Computed values

the reaction Al(CH3)3* → Al(CH3)2* + CH3* on Al-terminated Ni2Al3(10-11); rev-vdW-DF2 (remark: this method missed its lab check; the saddle has no imaginary mode on a rigid slab); activation barrier relative to the adsorbed reactant: 0.00 eV; transition-state level on the energy profile, with the gas-phase reactant as zero: -1.17 eV
reaction MoF5* → MoF4* + F* on Si-terminated Mo3Si(110) precovered with 5.9 CH3 per nm², slab area 1.35 × 10⁻¹⁴ cm² per cell; optB88-vdW//rev-vdW-DF2 (remark: the same calculation in rev-vdW-DF2 missed its lab check on clean surfaces' barriers; the layer rearranges into a higher form than its reference, and a lower one may exist; the surface itself rearranges; further bonds break past the saddle); activation barrier relative to the adsorbed reactant: 0.35 eV
surface dissociation step AlH2* + * → AlH* + H* on Al/Ru-terminated RuAl(110); RPBE//rev-vdW-DF2; activation barrier relative to the adsorbed reactant: 0.07 eV
the reaction Ni(dmap)2* → Ni(dmap)* + dmap* on Ni/Si-terminated NiSi(111), dmap: 1-dimethylamino-2-propoxide; RPBE//rev-vdW-DF2; activation barrier relative to the adsorbed reactant: 0.17 eV; transition-state level on the energy profile, with the gas-phase reactant as zero: -2.55 eV
the reaction HCOOH* → HCOO* + H* on Ir(100); rev-vdW-DF2 (remark: this method missed its lab check); activation barrier relative to the adsorbed reactant: 0.33 eV; transition-state level on the energy profile, with the gas-phase reactant as zero: -0.52 eV
the reaction ZnI2* → ZnI* + I* on Mo(110); r²SCAN+rVV10//rev-vdW-DF2 (remark: the same calculation in rev-vdW-DF2 missed its lab check; a bond is so stretched that an adsorbate may be little more than its pieces); activation barrier relative to the adsorbed reactant: 0.04 eV
reaction Ta(HN(CH3)2)(N(CH3)2)3N* → Ta(N(CH3)2)3N* + HN(CH3)2* on N-terminated ε-TaN(10-11); rev-vdW-DF2 (remark: this method missed its lab check); activation barrier relative to the adsorbed reactant: 0.22 eV
H loss from cyclo[CCH2CH2CHCHCH2CHCH]* to the surface, giving cyclo[CCH2CH2CHCCH2CHCH]* + H*, on Rh(100); RPBE//rev-vdW-DF2; activation barrier relative to the adsorbed reactant: 0.37 eV
surface dissociation step SiHF* + * → SiH* + F* on Co/Si-terminated CoSi2(110); rev-vdW-DF2 (remark: this method missed its lab check); activation barrier relative to the adsorbed reactant: 0.65 eV
reaction Mo(C6H6)2* → Mo(cyclo[CCHCHCHCHCH])(C6H6)* + H* on Si-terminated tetragonal MoSi2(112) precovered with 4.8 CH3 per nm², slab area 1.65 × 10⁻¹⁴ cm² per cell; optB88-vdW//rev-vdW-DF2 (remark: the same calculation in rev-vdW-DF2 missed its lab check on clean surfaces' barriers; the barrier may be too high, as the path starts above the reactants' lowest state; the barrier may be too low, as DFT didn't follow the whole path; DFT didn't follow the whole path); activation barrier relative to the adsorbed reactant: 1.45 eV; transition-state level on the energy profile, with the gas-phase reactant as zero: 0.71 eV
surface reaction SiCl4* → SiCl3* + Cl* on the (100) face of δ-Ni2Si (lattice axes ordered b < a < c) with Ni termination and 22.9 preadsorbed Ni per nm², slab area 1.05 × 10⁻¹⁴ cm² per cell; optB88-vdW//rev-vdW-DF2 (remark: the same calculation in rev-vdW-DF2 missed its lab check on clean surfaces' barriers; the saddle is mainly another motion than the bond's breaking; further bonds break past the saddle); activation barrier relative to the adsorbed reactant: 0.10 eV; transition-state level on the energy profile, with the gas-phase reactant as zero: -0.89 eV
reaction HiPr-amd* → iPr-amd* + H* on Al/Cu-terminated θ-CuAl2(101), HiPr-amd: N,N'-diisopropylacetamidine, iPr-amd: N,N'-diisopropylacetamidinate; rev-vdW-DF2 (remark: this method missed its lab check); activation barrier relative to the adsorbed reactant: 0.77 eV; transition-state level on the energy profile, with the gas-phase reactant as zero: -0.67 eV